formula & space group & system & functional & remark & result & measured \\
\hline
L21 AlFe2Ta & - & +0.8% (110) biaxial strain & PET-OMat-S (machine-learned potential) & - & energy difference ΔE with respect to the unstrained lattice 2.268 meV atom⁻¹; average in-plane stress (σxx + σyy)/2 (tensile > 0) 3.472 GPa & - \\
GeC (germanium carbide) & Imm2, #44 & - & r²SCAN & without LO-TO splitting & highest optical phonon frequency at Γ 914 cm-1 & - \\
AlN & F-43m & -1% uniaxial strain along [111] & rSCAN & - & calculated bandgap 3.9 eV & unstrained AlN (zincblende, F-43m): band gap 5.4 eV (298 K) \\
GaAl3P2As2 & Pmm2 & - & r²SCAN & - & calculated bandgap 1.8 eV & - \\
Al2PSb & P-4m2 & +2% biaxial strain in the (110) plane & GGA-PBEsol & - & cell volume per atom 25 Å³/atom & - \\
AlGaIn4N6 & Pm, #6 & +2% strain applied along the [100] axis & PET-OMat-S (machine-learned potential) & - & wavenumber of the lowest-lying optical phonon at the Brillouin zone centre (negative if imaginary) 80.09 cm-1 & - \\
Mg4Bi2O & I4/mmm & - & GGA-PBEsol & - & formation energy from the elements -0.9 eV atom⁻¹ & - \\
B2NP & I-42d, #122 & +2% strain applied along the [100] axis & PET-OMAD-S (machine-learned potential) & - & cell volume per atom 9 Å³/atom & - \\
B2CdO6Si & R-3, #148 & fixed CdB2GeO6 cell & B1WC & - & calculated bandgap 5.2 eV & - \\
Al2GaTi & I4/mmm, #139 & - & AM05 & - & mean density of states in a window of roughly ±0.2 eV centred on EF 0.397 states/eV per atom; mean Fermi velocity ⟨vF⟩ 5.166 10⁵ m/s & - \\
NOTa4 & I-4m2, #119 & - & r²SCAN & - & intrinsic resistivity at 300 K 23 μΩ-cm & - \\
Cu2Mg2Sr & Fmmm, #69 & - & MS0 & - & calculated bandgap 0.0 eV & - \\
Au3In & I4/mmm & - & HSEsol+SOC & - & mean density of states in a window of roughly ±0.2 eV centred on EF 0.263 states/eV per atom & - \\
Ba2GaO6Ta & Fm-3m, #225 & - & r²SCAN & doubtful & electron effective mass m* 1.24 m0 & - \\
I6Mg2Pb & C2/m, #12 & - & rVV10 & - & electron effective mass m* 0.48 m0 & - \\
SiTi2 & I4/mcm, #140 & - & GGA-PBEsol & - & mean density of states in a window of roughly ±0.2 eV centred on EF 0.510 states/eV per atom; direction-averaged ωp 3.132 eV; ab-plane unscreened plasma frequency 2.635 eV; intraband plasma frequency ωp (E ∥ c) 3.942 eV; directionally averaged resistivity–mean free path product 18.80 10⁻¹⁶ Ω m²; basal-plane ρλ 25.33 10⁻¹⁶ Ω m² & - \\
Sn5SSe3Te & R3m & - & HSE & - & calculated smallest valence-to-conduction band gap at the same k-point 0.338 eV & - \\
Y2AlInBr8 & P-1 & - & LDA & without LO-TO splitting & highest optical phonon frequency at Γ 221 cm-1 & - \\
Al2Co3Ru & P4mm, #99 & - & GGA-PBEsol & - & cell volume per atom 12 Å³/atom & - \\
Ag4CaPd & F-43m, #216 & +0.5% (111) biaxial strain & r²SCAN & without LO-TO splitting & highest optical phonon frequency at Γ 253 cm-1 & - \\
Mg2SnZn2O5 & R3m & - & HSE & - & calculated bandgap 0.0 eV & - \\
LiNiSiY & F-43m, #216 & fixed LiYPdSi cell & rSCAN & - & maximum atom-resolved spin moment 0.000 μ_B & - \\
Ca2Te3Zn & P-3m1, #164 & - & GGA-PBEsol & - & formation energy from the elements -1.1 eV atom⁻¹ & - \\
ordered Cd0.25Mg0.75Te0.25S0.25Se0.5 & Amm2, #38 & - & SevenNet-0 (machine-learned potential) & - & GH 16.16 GPa; modulus of elasticity (Hill average) 43.03 GPa; VRH Poisson's ratio 0.331; longitudinal wave velocity of the polycrystalline aggregate 4.156 km s⁻¹; polycrystalline shear wave velocity 2.088 km s⁻¹; Debye temperature from elastic constants 229.2 K & - \\
YSi2 & P6/mmm & +1.6% uniaxial strain along [0001], other dimensions held & MN12-SX & - & mean density of states in a window of roughly ±0.2 eV centred on EF 0.582 states/eV per atom; mean Fermi velocity ⟨vF⟩ 7.064 10⁵ m/s & - \\
Cu3Pt & Cmmm, #65 & - & GGA-PBEsol & - & intrinsic resistivity at 300 K 3 μΩ-cm & Cu3Pt (Fm-3m): resistivity 1.8 μΩ cm (298 K, disordered, phonon part only) \\
HfSe3SnTe & P3m1, #156 & - & HSE06+D3(BJ) & - & cell volume per atom 25 Å³/atom & - \\
Sb2SnSe5 & P1 & - & SCAN+rVV10 & - & cell volume per atom 33 Å³/atom & - \\
Ga2PoTe4 & I4/m, #87 & - & LDA & doubtful & mh* (harmonic average over directions) 0.393 m0 & - \\
Al7Ba2Mg & P-4m2, #115 & fixed Ba2ZnAl7 cell & GGA-PBEsol & - & intrinsic resistivity at 300 K 24 μΩ-cm & - \\
Sn2W & I4/mcm, #140 & - & OFR2 & - & cell volume per atom 20 Å³/atom & - \\
IrPtSm & Imma, #74 & fixed LaIrPt cell & HSE & - & calculated bandgap 0.0 eV & - \\